DFT results

MACE-MPA-0 (machine-learned potential) run on Ti2VHfO8 (P2, #3) (remark: without LO-TO splitting) finished: ω_max(Γ) = 757 1/cm
LDA run on zinc(II) chloride (ZnCl2) (R-3m, #166), on the lattice of MnCl2 (remark: doubtful) finished: hole effective mass m_h* harmonically averaged over directions = 1.685 m_0
GGA-PBEsol run on ordered Si0.5Ge0.5 (P3m1, #156) finished: formation energy from the elements = 0.0 eV/atom
GGA-PBEsol run on lithium nitridoferrate(III) (Li3FeN2) (Ibam, #72), at 4 GPa finished: total magnetic moment per atom = 0.1 Bohr magnetons per atom
r²SCAN+D3(BJ) run on In3TeSeS (Cm), at 1.5 GPa finished: unit-cell edge length a = 20.19 Å, unit cell dimension b = 4.026 Å, lattice constant c = 9.687 Å, crystallographic density D_x = 5.490 g/cc, average nearest-neighbour interatomic distance = 2.614 Å, smallest first-neighbour distance of indium = 2.513 Å
PET-OMAD-S+D3(BJ) (machine-learned potential) run on GaCuSSe (Pmm2, #25) finished: formation energy from the elements = -0.5 eV/atom
LDA run on ordered Sn0.5Ge0.5O (P4/nmm, #129), +4.5% biaxial strain in the (001) plane finished: lowest zone-center optical phonon frequency (negative if imaginary) = -102.8 1/cm
MACE-MPA-0 (machine-learned potential) run on AlInPSb (P3m1, #156), on the lattice of InAlAsSb finished: lowest zone-center optical phonon frequency (negative if imaginary) = 56.49 1/cm
PET-MAD-S 1.6 (machine-learned potential) run on Bi2SnMg (R3m, #160) finished: volume per atom = 37 Å3/atom
GGA-PBEsol run on Ta2NbSi6 (C222), -1.5% biaxial strain in the (001) plane finished: computed band gap = 0.0 eV
GGA-PBEsol run on GaBPSb (P3m1, #156), +0.8% biaxial strain in the (10-10) plane finished: computed smallest direct gap = 0.833 eV
PBE+D3(BJ) run on Nb3WS8 (P-6m2, #187), +1% biaxial strain in the (0001) plane finished: unit-cell edge length a = 3.295 Å, lattice constant c = 23.84 Å, crystallographic density D_x = 5.327 g/cc, average nearest-neighbour interatomic distance = 2.457 Å, smallest first-neighbour distance of sulfur = 2.437 Å, d_max from S to its first coordination shell = 2.467 Å
WC run on Hg5Ca (P6/mmm, #191) finished: N(E) within ~0.2 eV of E_F = 0.381 states/eV per atom
rev-vdW-DF2 run on MoNbSe2Te2 (P-6m2, #187), +1% biaxial strain in the (0001) plane finished: computed band gap = 0.0 eV
PET-OMat-S (machine-learned potential) run on Nb3Hf3C2N4 (C2/m, #12), C2/m order with 50% unlike pairs finished: formation energy from the elements = -1.2 eV/atom
GGA-PBEsol run on CuPb2TeO6 (I4/m, #87), -1% biaxial strain in the (001) plane finished: computed band gap = 0.3 eV